DFT results

## (111) surface of germanium with every outermost atom terminated by a single hydrogen atom, etch step (*Ge)GeHCl2 + HF(g) + H2O(g) → *GeH + GeHCl2F(g) + H2O(g) (HF breaking the last Ge-Ge back bond, with H2O as the proton's relay), 1.25 nm² supercell
transition-state theory on HSE06-D3(BJ)//r2SCAN+rVV10 results
remark: r2SCAN+rVV10 missed its lab check on barriers; a lower path may exist
log10 of the rate constant in s⁻¹ for passage from the adsorbed state through the TS at 25 °C: -25.4
log10 of the rate constant in s⁻¹ for passage from the adsorbed state through the TS at 250 °C: -9.7
log10 of the rate constant in s⁻¹ for passage from the adsorbed state through the TS at 600 °C: -1.5

## α-cristobalite SiO2(101) with 4.9 single silanols per nm², reaction O-H* + LaCp3 → O-La(C5H5)2* + CpH (first ligand exchange), 1.63 nm² cell
transition-state theory on HSE06-D3(BJ)//r2SCAN+rVV10 with a ωB97M-V cluster correction results
remark: r2SCAN+rVV10 missed its lab check on barriers; the products lie above the transition state
lg(k/s⁻¹) for passage over the barrier from the adsorbed state at 100 °C: 1.7
lg(k/s⁻¹) for passage over the barrier from the adsorbed state at 200 °C: 3.9
lg(k/s⁻¹) for passage over the barrier from the adsorbed state at 300 °C: 5.4
lg(k/s⁻¹) for passage over the barrier from the adsorbed state at 400 °C: 6.5

## β-Si₃N₄(0001) with a mixed termination of 6.0 NH and 6.0 Cl per nm², etch step (*N)2(*NH)SiCl + HF(g) + H2O(g) → (*N)2(*NH)SiF + HCl(g) + H2O(g) (HF replacing Cl, with H2O as the proton's relay), 1.50 nm² supercell
transition-state theory on HSE06-D3(BJ)//r2SCAN+rVV10 with a ωB97M-V cluster correction results
remark: r2SCAN+rVV10 missed its lab check on barriers
log10 of the rate constant in s⁻¹ for passage from the adsorbed state through the TS at 25 °C: -13.2
log10 of the rate constant in s⁻¹ for passage from the adsorbed state through the TS at 250 °C: -2.9
log10 of the rate constant in s⁻¹ for passage from the adsorbed state through the TS at 600 °C: 2.4